First-principles data

* Ag₂CdS₃SeSi (space group Pc): MPB, on r2SCAN+rVV10 with the gap of HSE06 smallest distance between the centers of two waveguides for 1550 nm light 1681 nm
* Sr₄Sn₃O₁₀ (strontium tin oxide) (space group I4/mmm): the Bethe-Salpeter equation for an X-ray absorption spectrum (on r2SCAN's bands) σ_abs at the first O K-edge XAS peak (BSE) 1.79 Mb